Q: What does r2SCAN+U give for Ni$_{2}$Ra$_{2}$RbF$_{9}$ (R3m) (calculated at 300 K)?
A: The cutoff frequency for 50% of the phonon heat transport is 36 cm-1 and the cutoff frequency for 90% of the phonon heat transport is 155 cm-1.

Task: estimate the DFT-r2SCAN result for Bi$_{2}$PrO$_{4}$I (P4/mmm) (calculated at 600 K).
Answer: cutoff frequency for 50% of the phonon heat transport 63 cm-1 and cutoff frequency for 90% of the phonon heat transport 286 cm-1

Q: What does DFT-r2SCAN give for digallium trisulfide (Imm2) (calculated at 600 K)?
A: The cutoff frequency for 50% of the phonon heat transport is 54 cm-1 and the cutoff frequency for 90% of the phonon heat transport is 120 cm-1.

Task: estimate the r2SCAN+rVV10 result for Ga$_{2}$SrTe$_{2}$Se$_{2}$ (Cccm) (calculated at 300 K).
Answer: cutoff frequency for 50% of the phonon heat transport 37 cm-1 and cutoff frequency for 90% of the phonon heat transport 103 cm-1